Calculated properties

| Crystal | Case | Method | S = 1 state energy relative to S = 0 [kJ mol⁻¹] |
|---|---|---|---|
| gaseous Y(C9H15O2)3(bipy) (C9H15O2 has SMILES CC(C)C(=O)C=C([O-])C(C)C) | from the crystal with space group P-1, 4 formula units per primitive cell, hypothetical packing copied from the Er analogue | r2SCAN on an unrelaxed geometry taken from a crystal | 293 |